First-principles data

* amorphous HfAl2O5, one Ne atom, at one cell's bottleneck, centred 1.75 Å from the nearest atom of the undisturbed glass, closest contact Ne to Al 2.02 Å: r2SCAN+rVV10 (remark: not checked against measurements; a learned potential made the glass; bonds of the glass change; what the saddle joins is unconfirmed; the barrier is only a lower bound for its path) energy barrier for permeation from the gas phase to the highest saddle point on the most favourable path through the glass 3.34 eV, diffusion energy barrier ΔE_diff (top of the easiest pathway through the glass, with the lowest-energy site as zero) 2.90 eV, ZPVE contribution to the permeation energy barrier 0.05 eV
* a-MgSiO3, one Kr atom, at one cell's bottleneck, in a ring of 3 Mg, 3 Si and 6 O atoms, centred 1.19 Å from the nearest atom of the undisturbed glass, closest contact Kr to Mg 2.59 Å: PBE0-D3(BJ) on r2SCAN+rVV10 geometries (remark: not checked against measurements; a learned potential made the glass; bonds of the glass change; a lower path may be missing) energy barrier for permeation from the gas phase to the highest saddle point on the most favourable path through the glass 4.11 eV, diffusion energy barrier ΔE_diff (top of the easiest pathway through the glass, with the lowest-energy site as zero) 3.80 eV
* a-GeSe2, one He atom, closest guest–host pair He···Se at 2.82 Å, in one cell's bottleneck centred 2.46 Å from the nearest atom of the glass without the guest: r2SCAN+rVV10 (remark: not checked against measurements; a learned potential made the glass) energy barrier for permeation from the gas phase to the highest saddle point on the most favourable path through the glass 0.24 eV, diffusion energy barrier ΔE_diff (top of the easiest pathway through the glass, with the lowest-energy site as zero) 0.26 eV, ZPVE contribution to the permeation energy barrier 0.03 eV
* a-Ga2O3, one Kr atom, at one cell's bottleneck, in a ring of 6 Ga and 6 O atoms, centred 1.23 Å from the nearest atom of the undisturbed glass, closest contact Kr to O 2.53 Å: PBE0-D3(BJ) on r2SCAN+rVV10 geometries (remark: not checked against measurements; a learned potential made the glass; bonds of the glass change; a lower path may be missing) energy barrier for permeation from the gas phase to the highest saddle point on the most favourable path through the glass 5.56 eV, diffusion energy barrier ΔE_diff (top of the easiest pathway through the glass, with the lowest-energy site as zero) 4.03 eV
* amorphous ZrSiO4, one Kr atom, at one cell's bottleneck, in a ring of 3 Zr, 2 Si and 5 O atoms, centred 2.14 Å from the nearest atom of the undisturbed glass, closest contact Kr to O 2.56 Å: r2SCAN+rVV10 (remark: not checked against measurements; a learned potential made the glass; bonds of the glass change) energy barrier for permeation from the gas phase to the highest saddle point on the most favourable path through the glass 3.21 eV, diffusion energy barrier ΔE_diff (top of the easiest pathway through the glass, with the lowest-energy site as zero) 2.65 eV, ZPVE contribution to the permeation energy barrier 0.02 eV
* a-TiSi2O6, one NO molecule: rev-vdW-DF2 on r2SCAN+rVV10 geometries (remark: not checked against measurements; a learned potential made the glass; the search can miss sites where the gas takes an electron or reacts; in some cells the top is approximate, as no saddle converged) median permeation barrier over 5 cells (highest point on the lowest-barrier path through the glass, relative to the free gas) 0.82 eV
* amorphous Si52N56H16 (a model of Si-rich SiN:H at 13 at.% H concentration), one H2 molecule, at one cell's bottleneck, in a ring of 9 Si and 5 N atoms, centred 1.3 Å from the nearest atom of the undisturbed glass, closest contact H to H 1.91 Å: r2SCAN on r2SCAN+rVV10 geometries (remark: not checked against measurements; the glass is a bond-switching model) energy barrier for permeation from the gas phase to the highest saddle point on the most favourable path through the glass 1.29 eV, diffusion energy barrier ΔE_diff (top of the easiest pathway through the glass, with the lowest-energy site as zero) 1.31 eV
* a-La2Si2O7, one N2 molecule, closest guest–host pair N···O at 2.39 Å, in one cell's bottleneck centred 1.9 Å from the nearest atom of the glass without the guest: r2SCAN+rVV10 (remark: not checked against measurements; a learned potential made the glass; bonds of the glass change; what the saddle joins is unconfirmed; a lower path may be missing; the top is approximate, as no saddle converged) energy barrier for permeation from the gas phase to the highest saddle point on the most favourable path through the glass 2.18 eV, diffusion energy barrier ΔE_diff (top of the easiest pathway through the glass, with the lowest-energy site as zero) 1.94 eV, ZPVE contribution to the permeation energy barrier 0.07 eV
* amorphous Al2SiO5, one Ne atom: rev-vdW-DF2 on r2SCAN+rVV10 geometries (remark: not checked against measurements; a learned potential made the glass) median permeation barrier over 5 cells (highest point on the lowest-barrier path through the glass, relative to the free gas) 1.82 eV
* a-GeO2, one H2 molecule, at one cell's bottleneck, in a ring of 9 Ge and 9 O atoms, centred 2 Å from the nearest atom of the undisturbed glass, closest contact H to O 2.09 Å: r2SCAN+rVV10 (remark: not checked against measurements; a learned potential made the glass) energy barrier for permeation from the gas phase to the highest saddle point on the most favourable path through the glass 0.54 eV, diffusion energy barrier ΔE_diff (top of the easiest pathway through the glass, with the lowest-energy site as zero) 0.69 eV, ZPVE contribution to the permeation energy barrier 0.15 eV
* amorphous SiBCN network in which 8% of the atoms are hydrogen (simulation cell Si28B24N54C8H10), one NO molecule, at one cell's bottleneck, in a ring of 5 Si, 2 B and 7 N atoms, centred 1.27 Å from the nearest atom of the undisturbed glass, closest contact N to H 2.08 Å: rev-vdW-DF2 on r2SCAN+rVV10 geometries (remark: not checked against measurements; the glass is a bond-switching model; the search can miss sites where the gas takes an electron or reacts; for the intact gas, which may also react with the glass) energy barrier for permeation from the gas phase to the highest saddle point on the most favourable path through the glass 0.79 eV
* a-SiO_x with x = 1.5 (simulation cell: Si44O66), one N2 molecule, at one cell's bottleneck, in a ring of 10 Si and 9 O atoms, centred 2.48 Å from the nearest atom of the undisturbed glass, closest contact N to O 2.71 Å: rev-vdW-DF2 on r2SCAN+rVV10 geometries (remark: not checked against measurements; the glass is a bond-switching model) energy barrier for permeation from the gas phase to the highest saddle point on the most favourable path through the glass 0.24 eV, diffusion energy barrier ΔE_diff (top of the easiest pathway through the glass, with the lowest-energy site as zero) 0.49 eV
* a-Ta2O5, one Ne atom, at one cell's bottleneck, in a ring of 5 Ta and 5 O atoms, centred 1.82 Å from the nearest atom of the undisturbed glass, closest contact Ne to O 2.48 Å: PBE0-D3(BJ) on r2SCAN+rVV10 geometries (remark: not checked against measurements; a learned potential made the glass; the top is approximate, as no saddle converged) energy barrier for permeation from the gas phase to the highest saddle point on the most favourable path through the glass 0.60 eV, diffusion energy barrier ΔE_diff (top of the easiest pathway through the glass, with the lowest-energy site as zero) 0.64 eV
* a-Na2Si2O5, one N2 molecule: PBE0-D3(BJ) on r2SCAN+rVV10 geometries (remark: not checked against measurements; a learned potential made the glass; in some cells a lower path may be missing, or what the saddle joins is unconfirmed, or the barrier is only a lower bound for its path, or one of the path's saddles is unconfirmed, so the barrier may be too low) median permeation barrier over 5 cells (highest point on the lowest-barrier path through the glass, relative to the free gas) 1.54 eV, migration barrier from the lowest-energy site to the highest saddle point on the most favorable path through the glass, median across 5 simulation cells 1.53 eV
* a-Y2O3, one triplet O2 molecule, at the bottleneck in one periodic cell, closest contact 2.18 Å between O of the gas and O of the glass, opening centred 1.6 Å from the nearest atom of the undisturbed structure: r2SCAN+rVV10 (remark: not checked against measurements; a learned potential made the glass; bonds of the glass change; the search can miss sites where the gas takes an electron or reacts; for the intact gas, which may also react with the glass; the gas reacts beyond the saddle; counted from a lower form of the glass; the gas is partly an ion, which semilocal DFT favours; some of the gas's spin passes to the glass; one of the path's saddles is unconfirmed, so the barrier may be too low; a lower path may be missing) energy barrier for permeation from the gas phase to the highest saddle point on the most favourable path through the glass 2.50 eV, diffusion energy barrier ΔE_diff (top of the easiest pathway through the glass, with the lowest-energy site as zero) 2.09 eV, ZPVE contribution to the permeation energy barrier 0.06 eV
* amorphous GeS2, one Xe atom, at one cell's bottleneck, centred 1.48 Å from the nearest atom of the undisturbed glass, closest contact Xe to S 3.29 Å: rev-vdW-DF2 on r2SCAN+rVV10 geometries (remark: not checked against measurements; a learned potential made the glass; the barrier is only a lower bound for its path; the top is approximate, as no saddle converged) energy barrier for permeation from the gas phase to the highest saddle point on the most favourable path through the glass 1.09 eV, diffusion energy barrier ΔE_diff (top of the easiest pathway through the glass, with the lowest-energy site as zero) 1.20 eV